Compound, System, Theory, Remark, Result
"bare cubic TaN(100), distorted", "C atom (bonded to H and 2 C, and to Ta of the surface; C-C 1.49 Å, C-surface Ta 2.29 Å; one of 2 alike) of intact adsorbed benzene, coverage 0.65 per nm²", r²SCAN ΔSCF on r²SCAN+rVV10 geometries, "not checked against measurements; the thin slab distorts; the surface is metastable, as it has a lower form; the slab is probably too thin, so it may be 0.4 eV off", "core-level C 1s binding-energy shift (relative to C bonded to H and 2 C in gaseous C6H6, after adding the adsorbate-free surface's work function) -2.85 eV; initial-state part of the C 1s shift (relative to C bonded to H and 2 C in gaseous C6H6, after adding the adsorbate-free surface's work function) -0.41 eV; final-state (screening) part of the C 1s shift (relative to C bonded to H and 2 C in gaseous C6H6, after adding the adsorbate-free surface's work function) -2.44 eV"
"hydroxylated monoclinic HfO2(-111), with 2.3 terminal OH and 2.3 bridging OH per nm²", "C atom (in C3H9Si; bonded to 3 H and Si; one of 3 alike) of reacted SiMe3F (split into C3H9Si (on O) and F (on Hf)), coverage 0.76 per nm²", PBEsol ΔSCF on r²SCAN+rVV10 geometries, not checked against measurements; other products may be lower, core-level C 1s binding-energy shift (relative to C bonded to 3 H and Si in gaseous SiMe3F) -0.38 eV
uncovered (111) face of copper, "C atom (bonded to 3 H and C; one of 3 alike) of intact adsorbed tBuOH, surface concentration Γ = 1.14 nm⁻²", r²SCAN ΔSCF on r²SCAN+rVV10 geometries, not checked against measurements; the hole is probably overscreened in this small cell, "core-level C 1s binding-energy shift (relative to C bonded to 3 H and C in gaseous tBuOH, after adding the adsorbate-free surface's work function) -0.74 eV; final-state (screening) part of the C 1s shift (relative to C bonded to 3 H and C in gaseous tBuOH, after adding the adsorbate-free surface's work function) -1.96 eV"
"trimethylsilylated α-cristobalite SiO2(101) (2.4 OSiMe3/nm², 2.4 OH/nm²)", "C atom (in a molecule with no bond to the surface; bonded to 2 H, N and C; one of 4 alike) of intact adsorbed Hf(NEtMe)4, surface concentration Γ = 0.61 nm⁻²", HSE06 ΔSCF on r²SCAN+rVV10 geometries, not checked against measurements; one of several forms of this termination, "XPS chemical shift of C 1s vs. C bonded to 2 H, N and C in Hf(NEtMe)4(g) -0.65 eV"
β-Si3N4(0001) with 6.0 OH and 6.0 NH per nm², "C atom (bonded to 3 H and C; 2.7 Å above the adsorbate-free surface's top heavy atom) of intact adsorbed GaEt3, coverage 0.67 per nm²", r²SCAN ΔSCF on r²SCAN+rVV10 geometries, "not checked against measurements; the surface is metastable, as it has a lower form", carbon 1s core-electron binding energy shift (ΔCEBE) relative to the C site bonded to 3 H and one C in gaseous Ga(C2H5)3 -1.03 eV; initial-state part of the C 1s shift (relative to C bonded to 3 H and C in gaseous GaEt3) -0.17 eV; final-state contribution to the C 1s core-level binding-energy shift relative to C bonded to 3 H and C in gas-phase GaEt3 -0.86 eV
uncovered (111) face of iridium, "C atom (bonded to H and 2 C, and to Ir of the surface; C-C 1.48 to 1.51 Å, C-surface Ir 2.10 Å; one of 2 alike) of intact adsorbed (1,3-cyclohexadiene)(methylcyclopentadienyl)iridium, surface concentration Γ = 0.98 nm⁻²", RPBE ΔSCF on r²SCAN+rVV10 geometries, "not checked against measurements; partly dissociated, with a bond stretched by over 18%", "core-level C 1s binding-energy shift (relative to C bonded to H, 2 C and Ir in gaseous Ir(MeCp)(chd), C-C 1.42 to 1.43 Å, C-Ir 2.27 Å, after adding the adsorbate-free surface's work function) -0.99 eV"
Ru(0001)-(2×2) with 0.25 ML of O in hcp sites, "C atom (bonded to 2 H, N and C; C-N 1.40 Å, C-C 1.52 Å; one of 3 alike) of intact adsorbed Hf(NEt2)4, surface concentration Γ = 0.57 nm⁻²", PBEsol ΔSCF on r²SCAN+rVV10 geometries, not checked against measurements, "core-level C 1s binding-energy shift (relative to C bonded to 2 H, N and C in gaseous Hf(NEt2)4, a mean over 8 such atoms, after adding the adsorbate-free surface's work function) -0.25 eV"
hydroxylated α-Al2O3(0001) surface with 15.3 bridging OH groups per nm², "C atom (in a molecule with no bond to the surface; bonded to 2 O and C) of intact adsorbed tBuCOOH, surface concentration Γ = 0.73 nm⁻²", PBEsol ΔSCF on r²SCAN+rVV10 geometries, "not checked against measurements; less sure, as electrons probably drifted into a level that the hole pulls down", core-level C 1s binding-energy shift (relative to C bonded to 2 O and C in gaseous tBuCOOH) -1.53 eV
bare β-Ga2O3 (010) surface, "C atom (in C6H16NSi; bonded to H, N and 2 C; C-N 1.51 Å, C-C 1.52 to 1.53 Å) of reacted SiH3(NiPr2) (split into C6H16NSi (on Ga and O) and H (on Ga)), surface concentration Γ = 0.73 nm⁻²", PBEsol ΔSCF on r²SCAN+rVV10 geometries, "not checked against measurements; the surface is metastable, as it has a lower form; other products may be lower", "core-level C 1s binding-energy shift (relative to C bonded to H, N and 2 C in gaseous SiH3(NiPr2)) -0.06 eV"
clean (111) facet of bixbyite-structured Y2O3, "C atom (in C5H7O2; bonded to 3 H and C; one of 2 alike) of reacted acetylacetone (enol) (split into C5H7O2 (on Y) and H (on O)), surface concentration Γ = 0.52 nm⁻²", r²SCAN ΔSCF on r²SCAN+rVV10 geometries, not checked against measurements; other products may be lower, "core-level shift of C 1s with respect to the C bonded to 3 H and C in gaseous acetylacetone, averaged over 2 such atoms -0.65 eV; initial-state part of the C 1s shift (relative to C bonded to 3 H and C in gaseous Hacac, a mean over 2 such atoms) 0.54 eV; final-state (screening) part of the C 1s shift (relative to C bonded to 3 H and C in gaseous Hacac, a mean over 2 such atoms) -1.19 eV"
hydroxylated monoclinic ZrO2(-111) surface (4.5 bridging OH/nm²), "C atom (bonded to 3 H and C; one of 4 alike) of intact adsorbed SiH3(NiPr2), surface concentration Γ = 0.75 nm⁻²", r²SCAN ΔSCF on r²SCAN+rVV10 geometries, not checked against measurements; a bond of the surface opens, C 1s binding energy shift relative to C bonded to 3 H and C in gas-phase SiH3(NiPr2) -1.30 eV; initial-state contribution to the C 1s core-level shift relative to C bonded to 3 H and C in gas-phase SiH3(NiPr2) -0.26 eV; final-state contribution to the C 1s core-level shift relative to C bonded to 3 H and C in gas-phase SiH3(NiPr2) -1.04 eV
clean hexagonal 4H-SiC(11-20), "C atom (bonded to H and 2 C, and to Si of the surface) of intact adsorbed acetylacetone (enol), surface concentration Γ = 0.93 nm⁻²", HSE06 ΔSCF on r²SCAN+rVV10 geometries, "not checked against measurements; at best metastable, as a reacted form is lower", C 1s core-level shift with respect to the C bound to H and 2 C atoms in gaseous Hacac -1.07 eV
"Si(100)-p(2×2) (clean, buckled dimers)", "C atom (in C5H5Mg; bonded to H, 2 C and Mg; one of 5 alike) of the adsorbed product of the step MgCp2 → Mg(C5H5)* + C5H5*, surface concentration Γ = 0.85 nm⁻²", HSE06 ΔSCF on r²SCAN+rVV10 geometries, not checked against measurements; the product may have lower forms, "shift in carbon 1s binding energy from that of carbon bonded to H, 2 C and Mg in gaseous bis(cyclopentadienyl)magnesium -0.88 eV"
hydroxylated w-ZnO(0001) with a bridging OH coverage of 5.6 nm⁻², "C atom (in C6H15InN; bonded to 3 H and In) of the adsorbed product of the step O-H* + InMe2(dmp) → O-InMe(dmp)* + CH4 (dmp = 3-dimethylaminopropyl), surface concentration Γ = 0.92 nm⁻²", HSE06 ΔSCF on r²SCAN+rVV10 geometries, not checked against measurements; the slab has an unscreened polarization field; the product may have lower forms, core-level C 1s binding-energy shift (relative to C bonded to 3 H and In in gaseous InMe2(dmp)) -1.50 eV
bare Mo(110), "C atom (bonded to 3 H and N; one of 8 alike) of intact adsorbed Zr(NMe2)4, coverage 0.89 per nm²", RPBE ΔSCF on r²SCAN+rVV10 geometries, not checked against measurements, "core-level C 1s binding-energy shift (relative to C bonded to 3 H and N in gaseous Zr(NMe2)4, a mean over 8 such atoms, after adding the adsorbate-free surface's work function) -0.81 eV"
uncovered (110) face of tungsten, "C atom (in C5H5; bonded to H and 2 C, and to W of the surface; C-C 1.47 to 1.48 Å, C-surface W 2.36 Å; one of 2 alike) of the adsorbed product of the step CoCp2 → Co(C5H5)* + C5H5*, surface concentration Γ = 0.88 nm⁻²", r²SCAN ΔSCF on r²SCAN+rVV10 geometries, not checked against measurements; the product may have lower forms, "XPS chemical shift of C 1s vs. C bonded to 4 H in CH4(g) (adsorbate-free surface work function added) -1.72 eV; C 1s binding-energy shift excluding final-state relaxation, with the pre-adsorption surface work function added (reference: C bonded to 4 H in gas-phase CH4) 2.56 eV; final-state (FS) term of the C 1s CLS (ref. C bound to 4 H in CH4 gas, adsorbate-free surface WF added) -4.28 eV"
uncovered (0001) face of cobalt, "C atom (bonded to H and 2 N; C-N 1.32 to 1.34 Å) of intact adsorbed 1,2,4-triazole, surface concentration Γ = 1.19 nm⁻²", r²SCAN ΔSCF on r²SCAN+rVV10 geometries, "not checked against measurements; a charge-transfer final state, so the main line may lie higher", "core-level C 1s binding-energy shift (relative to C bonded to H and 2 N in gaseous triazole, 1.32 and 1.34 Å from its heavy neighbours, after adding the adsorbate-free surface's work function) -1.39 eV; final-state (screening) part of the C 1s shift (relative to C bonded to H and 2 N in gaseous triazole, 1.32 and 1.34 Å from its heavy neighbours, after adding the adsorbate-free surface's work function) -2.85 eV"
nitrided 4H-SiC/SiO2 stack with (0001) and (000-1) interfaces, C atom (bonded to 1 H at 1.11 Å and 3 Si at 1.86 to 1.90 Å; bonded to the added H; 1.1 Å into the 4H-SiC from the interface at the C face (000-1) of 4H-SiC) at interstitial H (charge 0; spin moment 1 μB; 2.1 Å into the 4H-SiC from the interface at the C face (000-1) of 4H-SiC) in a stack, r²SCAN ΔSCF on HSE06 geometries, atoms' shifts narrowly missed their lab check; one small model of the interface; the mean of any spin-split line, C 1s XPS peak shift toward higher binding energy relative to the mean line inside defect-free 4H-SiC 0.27 eV